Computed values

Q: What does scalar-relativistic CCSD(T) give for the K–V pair (neutral atoms, isolated) (lowest electronic state found, classical scattering, repulsive part of the potential, vs. center-of-mass energy) (remark: not checked against measurements; less sure, as one determinant describes the pair poorly)?
A: The momentum-transfer cross section (at 100 eV) is 3.37 Å², the momentum-transfer cross section (at 300 eV) is 1.92 Å², the momentum-transfer cross section (at 1000 eV) is 0.958 Å² and the momentum-transfer cross section (at 3000 eV) is 0.441 Å².

Task: estimate the scalar-relativistic MP2 result for an isolated pair of neutral V and Ga atoms (lowest electronic state found, classical scattering by the repulsive part of the potential, by centre-of-mass energy) (remark: not checked against measurements; less sure, as one determinant describes the pair poorly; far from CCSD(T), as second order isn't enough).
Answer: momentum-transfer cross section (at 100 eV) 3.57 Å², momentum-transfer cross section (at 300 eV) 2.15 Å², momentum-transfer cross section (at 1000 eV) 1.09 Å² and momentum-transfer cross section (at 3000 eV) 0.564 Å²

Q: What does scalar-relativistic ωB97M-V give for the As–Se pair (neutral atoms, isolated) (lowest electronic state found, classical scattering, repulsive part of the potential, vs. center-of-mass energy) (remark: not checked against measurements)?
A: The momentum-transfer cross section (at 100 eV) is 4.07 Å², the momentum-transfer cross section (at 300 eV) is 2.50 Å², the momentum-transfer cross section (at 1000 eV) is 1.39 Å² and the momentum-transfer cross section (at 3000 eV) is 0.723 Å².

Task: estimate the scalar-relativistic r2SCAN result for the Sr–Xe pair (neutral atoms, isolated) (lowest electronic state found, classical scattering, repulsive part of the potential, vs. center-of-mass energy) (remark: not checked against measurements).
Answer: momentum-transfer cross section (at 100 eV) 6.21 Å², momentum-transfer cross section (at 300 eV) 3.64 Å², momentum-transfer cross section (at 1000 eV) 1.91 Å² and momentum-transfer cross section (at 3000 eV) 1.01 Å²

Task: estimate the scalar-relativistic r2SCAN result for the Ca–As pair (neutral atoms, isolated) (lowest electronic state found, classical scattering, repulsive part of the potential, vs. center-of-mass energy) (remark: not checked against measurements).
Answer: momentum-transfer cross section (at 100 eV) 3.91 Å², momentum-transfer cross section (at 300 eV) 2.30 Å², momentum-transfer cross section (at 1000 eV) 1.12 Å² and momentum-transfer cross section (at 3000 eV) 0.556 Å²

Q: What does scalar-relativistic MP2 give for an isolated pair of neutral O and Se atoms (lowest electronic state found, classical scattering by the repulsive part of the potential, by centre-of-mass energy) (remark: not checked against measurements)?
A: The momentum-transfer cross section (at 100 eV) is 2.49 Å², the momentum-transfer cross section (at 300 eV) is 1.50 Å², the momentum-transfer cross section (at 1000 eV) is 0.701 Å² and the momentum-transfer cross section (at 3000 eV) is 0.313 Å².

Task: estimate the scalar-relativistic ωB97M-V result for the Ne–Rb pair (neutral atoms, isolated) (lowest electronic state found, classical scattering, repulsive part of the potential, vs. center-of-mass energy) (remark: not checked against measurements).
Answer: momentum-transfer cross section (at 100 eV) 3.13 Å², momentum-transfer cross section (at 300 eV) 1.78 Å², momentum-transfer cross section (at 1000 eV) 0.871 Å² and momentum-transfer cross section (at 3000 eV) 0.390 Å²

Task: estimate the scalar-relativistic LDA result for the Cs–Os pair (neutral atoms, isolated) (lowest electronic state found, classical scattering, repulsive part of the potential, vs. center-of-mass energy) (remark: not checked against measurements).
Answer: momentum-transfer cross section (at 100 eV) 5.66 Å², momentum-transfer cross section (at 300 eV) 3.78 Å², momentum-transfer cross section (at 1000 eV) 2.21 Å² and momentum-transfer cross section (at 3000 eV) 1.24 Å²

Q: What does scalar-relativistic LDA give for the Ir–Pb pair (neutral atoms, isolated) (lowest electronic state found, classical scattering, repulsive part of the potential, vs. center-of-mass energy) (remark: not checked against measurements)?
A: The momentum-transfer cross section (at 100 eV) is 5.94 Å², the momentum-transfer cross section (at 300 eV) is 4.00 Å², the momentum-transfer cross section (at 1000 eV) is 2.37 Å² and the momentum-transfer cross section (at 3000 eV) is 1.37 Å².

Task: estimate the scalar-relativistic Hartree-Fock result for an isolated pair of neutral C and Rh atoms (lowest electronic state found, classical scattering by the repulsive part of the potential, by centre-of-mass energy) (remark: not checked against measurements).
Answer: momentum-transfer cross section (at 100 eV) 2.30 Å², momentum-transfer cross section (at 300 eV) 1.44 Å², momentum-transfer cross section (at 1000 eV) 0.697 Å² and momentum-transfer cross section (at 3000 eV) 0.307 Å²

Q: What does scalar-relativistic ωB97M-V give for an isolated pair of neutral Al and I atoms (lowest electronic state found, classical scattering by the repulsive part of the potential, by centre-of-mass energy) (remark: not checked against measurements)?
A: The momentum-transfer cross section (at 100 eV) is 4.20 Å², the momentum-transfer cross section (at 300 eV) is 2.43 Å², the momentum-transfer cross section (at 1000 eV) is 1.23 Å² and the momentum-transfer cross section (at 3000 eV) is 0.578 Å².

Q: What does scalar-relativistic LDA give for the Ne–Pb pair (neutral atoms, isolated) (lowest electronic state found, classical scattering, repulsive part of the potential, vs. center-of-mass energy) (remark: not checked against measurements)?
A: The momentum-transfer cross section (at 100 eV) is 3.74 Å², the momentum-transfer cross section (at 300 eV) is 2.27 Å², the momentum-transfer cross section (at 1000 eV) is 1.16 Å² and the momentum-transfer cross section (at 3000 eV) is 0.571 Å².

Q: What does scalar-relativistic MP2 give for an isolated pair of neutral Te and Bi atoms (lowest electronic state found, classical scattering by the repulsive part of the potential, by centre-of-mass energy) (remark: not checked against measurements)?
A: The momentum-transfer cross section (at 100 eV) is 6.23 Å² and the momentum-transfer cross section (at 300 eV) is 4.08 Å².

Q: What does scalar-relativistic Hartree-Fock give for the Zn–Nb pair (neutral atoms, isolated) (lowest electronic state found, classical scattering, repulsive part of the potential, vs. center-of-mass energy) (remark: not checked against measurements)?
A: The momentum-transfer cross section (at 100 eV) is 4.18 Å², the momentum-transfer cross section (at 300 eV) is 2.54 Å², the momentum-transfer cross section (at 1000 eV) is 1.40 Å² and the momentum-transfer cross section (at 3000 eV) is 0.755 Å².

Q: What does scalar-relativistic Hartree-Fock give for an isolated pair of neutral Se and Pt atoms (lowest electronic state found, classical scattering by the repulsive part of the potential, by centre-of-mass energy) (remark: not checked against measurements)?
A: The momentum-transfer cross section (at 100 eV) is 4.81 Å², the momentum-transfer cross section (at 300 eV) is 3.19 Å², the momentum-transfer cross section (at 1000 eV) is 1.81 Å² and the momentum-transfer cross section (at 3000 eV) is 1.00 Å².

Q: What does scalar-relativistic ωB97M-V give for the Ge–Sn pair (neutral atoms, isolated) (lowest electronic state found, classical scattering, repulsive part of the potential, vs. center-of-mass energy) (remark: not checked against measurements)?
A: The momentum-transfer cross section (at 100 eV) is 4.50 Å², the momentum-transfer cross section (at 300 eV) is 2.92 Å², the momentum-transfer cross section (at 1000 eV) is 1.64 Å² and the momentum-transfer cross section (at 3000 eV) is 0.856 Å².